Sc-Ru-Pt-Ga compound Sc2RuPtGa4 (Amm2, orthorhombic) by r²SCAN => nearest-neighbour Ru–Ga distance 2.53 Å, nearest-neighbour Pt–Ga distance 2.56 Å, nearest-neighbour Sc–Ru distance 2.72 Å, nearest-neighbour Sc–Pt distance 2.79 Å
sodium cobalt manganese selenide (NaCoMnSe3) (P21/m, monoclinic) by r²SCAN => nearest-neighbour Co–Se distance 2.38 Å, nearest-neighbour Mn–Se distance 2.51 Å, nearest-neighbour Na–Se distance 2.99 Å
Ge2Sb2Te5 (Cm, monoclinic) by r²SCAN+rVV10 => nearest-neighbour Ge–Te distance 2.73 Å, nearest-neighbour Sb–Te distance 2.85 Å
Pd-In-Bi compound Pd3In2Bi2 (R-3m, rhombohedral) by r²SCAN+rVV10 => nearest-neighbour Pd–In distance 2.74 Å, nearest-neighbour Pd–Bi distance 2.89 Å
Ti-Au-Ga compound TiAuGa (P63/mmc, hexagonal) by r²SCAN => nearest-neighbour Au–Ga distance 2.53 Å, nearest-neighbour Ti–Au distance 2.93 Å
Ti-Pd-Ag compound TiPdAg (P4/nmm, tetragonal) by r²SCAN => nearest-neighbour Ti–Pd distance 2.62 Å, nearest-neighbour Ag–Ag distance 2.81 Å
europium gold aluminum silicide (Eu2Au3Al4Si2) (Cmmm, orthorhombic) by r²SCAN => nearest-neighbour Si–Si distance 2.43 Å, nearest-neighbour Au–Si distance 2.47 Å, nearest-neighbour Au–Al distance 2.58 Å, nearest-neighbour Eu–Si distance 3.22 Å
francium gold iodide (Fr2AuI5) (I4mm, tetragonal) by r²SCAN+rVV10 => nearest-neighbour Au–I distance 2.69 Å, nearest-neighbour Fr–I distance 3.97 Å